{"compound": "Sn₂GeSi", "space_group": "Pmm2", "system": "+3% (001) biaxial strain", "method": "PBEsol", "E(ε) − E(0) [meV/atom]": 12.65, "mean in-plane normal stress in the tension-positive convention [GPa]": 2.434}
{"compound": "TiZrHf₂Si₄", "space_group": "Pm", "system": "+1.5% (100) biaxial strain", "method": "PET-OMAD-S (machine-learned potential)", "E(ε) − E(0) [meV/atom]": 6.821, "mean in-plane normal stress in the tension-positive convention [GPa]": 4.323}
{"compound": "ScTaO4", "space_group": "Cmmm", "system": "-1.6% biaxial strain in the (001) plane", "method": "PBEsol", "E(ε) − E(0) [meV/atom]": 7.294, "mean in-plane normal stress in the tension-positive convention [GPa]": -5.916}
{"compound": "AlTi₆SiC₄", "space_group": "P6̄m2", "system": "ε_[112̄0] = -2%, uniaxial", "method": "PET-OMAD-S (machine-learned potential)", "E(ε) − E(0) [meV/atom]": 4.430, "longitudinal stress in uniaxial tension (+) or compression (−) [GPa]": -5.932}
{"compound": "Ta₆AsP₅", "space_group": "P6̄2m", "system": "ε_[0001] = +3%, uniaxial", "method": "PET-OMat-S (machine-learned potential)", "E(ε) − E(0) [meV/atom]": 10.88, "longitudinal stress in uniaxial tension (+) or compression (−) [GPa]": 7.503}
{"compound": "TiPtSe2Te2", "system": "sheet, +4% uniaxial strain along a shortest lattice vector", "method": "r²SCAN", "E(ε) − E(0) [meV/atom]": 10.78, "uniaxial membrane stress (negative in compression) [N/m]": 2.328}
{"compound": "cubic potassium hexabromostannate", "space_group": "Fm3̄m", "system": "-0.5% (110) biaxial strain", "method": "RPBE", "E(ε) − E(0) [meV/atom]": 0.125, "mean in-plane normal stress in the tension-positive convention [GPa]": -0.114}
{"compound": "Au₅Ag₃", "space_group": "I4/mmm", "system": "ε_biax = +2% in the (110) plane, all other strains zero", "method": "EAM (force field)", "E(ε) − E(0) [meV/atom]": 11.57, "mean in-plane normal stress in the tension-positive convention [GPa]": 5.169}
{"compound": "Au₇Fe", "space_group": "I4/mmm", "system": "ε_[110] = -2%, uniaxial", "method": "EAM (force field)", "E(ε) − E(0) [meV/atom]": 1.264, "longitudinal stress in uniaxial tension (+) or compression (−) [GPa]": -1.206}
{"compound": "PZT 50/50", "space_group": "Amm2", "system": "ε_[100] = +2%, uniaxial", "method": "SevenNet-l3i5 (machine-learned potential)", "E(ε) − E(0) [meV/atom]": 1.847, "longitudinal stress in uniaxial tension (+) or compression (−) [GPa]": 2.150}
{"compound": "ZnCu", "space_group": "R3̄m", "system": "ε_biax = +2.25% in the (0001) plane, all other strains zero", "method": "PBEsol", "remark": "doubtful", "E(ε) − E(0) [meV/atom]": 11.28}
{"compound": "lutetium scandate", "space_group": "R3m", "system": "ε_[0001] = +3%, uniaxial", "method": "PBEsol", "E(ε) − E(0) [meV/atom]": 5.684, "longitudinal stress in uniaxial tension (+) or compression (−) [GPa]": 5.021}
{"compound": "Te₅Se₇", "space_group": "P1", "system": "-1% (001) biaxial strain", "method": "r2SCAN+D3(BJ)", "remark": "doubtful: it relaxed to a cell whose proportions differ from the given one's by over 8%", "E(ε) − E(0) [meV/atom]": 0.771, "mean in-plane normal stress in the tension-positive convention [GPa]": -0.404}
{"compound": "C36 Co₂Nb", "system": "ε_[11̄00] = +2.4%, uniaxial", "method": "MACE-MPA-0 (machine-learned potential)", "E(ε) − E(0) [meV/atom]": 4.323, "longitudinal stress in uniaxial tension (+) or compression (−) [GPa]": 4.525}
{"compound": "TiZrCl₈", "space_group": "P2", "system": "+1.5% (001) biaxial strain", "method": "CHGNet 0.3.0+D3(BJ) (machine-learned potential)", "E(ε) − E(0) [meV/atom]": 1.070, "mean in-plane normal stress in the tension-positive convention [GPa]": 0.440}
{"compound": "Ag4AlVO6", "space_group": "F222", "system": "+3% uniaxial strain along [010]", "method": "PBE", "E(ε) − E(0) [meV/atom]": 1.610, "longitudinal stress in uniaxial tension (+) or compression (−) [GPa]": 1.596}
{"compound": "BN", "system": "sheet, -1.2% uniaxial strain along a shortest lattice vector", "method": "HSEsol", "remark": "doubtful: it includes the strain energy of another functional's geometry", "E(ε) − E(0) [meV/atom]": -1.590}
{"compound": "GeSiN2O", "space_group": "P21", "system": "-1% biaxial strain in the (100) plane", "method": "LDA", "E(ε) − E(0) [meV/atom]": 1.874, "mean in-plane normal stress in the tension-positive convention [GPa]": -2.293}
{"compound": "ZnCdTe₂", "space_group": "P3m1", "system": "-3% (0001) biaxial strain", "method": "PET-OMAD-S (machine-learned potential)", "E(ε) − E(0) [meV/atom]": 15.47, "mean in-plane normal stress in the tension-positive convention [GPa]": -2.704}
{"compound": "ZnMg₄O₅", "space_group": "R3̄m", "system": "ε_biax = +3% in the (101̄0) plane, all other strains zero", "method": "rigid-ion Morse (force field)", "E(ε) − E(0) [meV/atom]": 20.02, "mean in-plane normal stress in the tension-positive convention [GPa]": 10.49}
{"compound": "ScMg2Se3F", "space_group": "P-6m2", "system": "-3% biaxial strain in the (0001) plane", "method": "PBEsol", "E(ε) − E(0) [meV/atom]": 20.29, "mean in-plane normal stress in the tension-positive convention [GPa]": -6.191}
{"compound": "Cd₄Se₃Te", "space_group": "Cm", "system": "shear strain of +2.25% between the [010] and [100] directions", "method": "bond-order (force field)", "E(ε) − E(0) [meV/atom]": 0.679, "stress in shear [GPa]": 0.350}
{"compound": "GaIn₃TeSe₃", "space_group": "P3m1", "system": "+2.4% (0001) biaxial strain", "method": "PET-OMat-S+D3(BJ) (machine-learned potential)", "E(ε) − E(0) [meV/atom]": 7.877, "mean in-plane normal stress in the tension-positive convention [GPa]": 1.725}
{"compound": "CuPt-ordered AlGaAs₂", "system": "ε_[0001] = +3.6%, uniaxial", "method": "PBEsol", "E(ε) − E(0) [meV/atom]": 11.27, "longitudinal stress in uniaxial tension (+) or compression (−) [GPa]": 4.385}
{"compound": "SiGeC₂", "space_group": "P6̄m2", "system": "ε_biax = -2.25% in the (101̄0) plane, all other strains zero", "method": "HSE06", "remark": "doubtful: it includes the strain energy of another functional's geometry", "E(ε) − E(0) [meV/atom]": 9.069}
{"compound": "C3Si", "space_group": "P-4m2", "system": "-2% biaxial strain in the (001) plane", "method": "GFN1-xTB (tight binding)", "E(ε) − E(0) [meV/atom]": 11.58, "mean in-plane normal stress in the tension-positive convention [GPa]": -11.65}
{"compound": "ZrMoC2", "space_group": "P4/mmm", "system": "+1.5% biaxial strain in the (001) plane", "method": "PBEsol", "remark": "doubtful", "E(ε) − E(0) [meV/atom]": 10.14}
{"compound": "AlBNP", "space_group": "P6̄m2", "system": "shear strain of +3% between the [11̄00] and [112̄0] directions", "method": "PBE+D3(BJ)", "E(ε) − E(0) [meV/atom]": 5.504, "stress in shear [GPa]": 4.198}
{"compound": "HgCdSe₂", "space_group": "P4̄m2", "system": "ε_biax = +1% in the (001) plane, all other strains zero", "method": "revPBE", "E(ε) − E(0) [meV/atom]": 1.697, "mean in-plane normal stress in the tension-positive convention [GPa]": 0.848}
{"compound": "WMoS4", "system": "sheet, +2% uniaxial strain along a shortest lattice vector, other dimensions held", "method": "MACE-MPA-0 (machine-learned potential)", "E(ε) − E(0) [meV/atom]": 5.345, "uniaxial membrane stress (negative in compression) [N/m]": 2.834}
{"compound": "In6PAs4Sb", "space_group": "P3m1", "system": "+1.2% uniaxial strain along [0001]", "method": "GFN1-xTB (tight binding)", "E(ε) − E(0) [meV/atom]": 0.717, "longitudinal stress in uniaxial tension (+) or compression (−) [GPa]": 0.683}
{"compound": "zinc oxide", "space_group": "P4/mmm", "system": "ε_biax = +2.4% in the (001) plane, all other strains zero", "method": "LDA", "E(ε) − E(0) [meV/atom]": 24.79}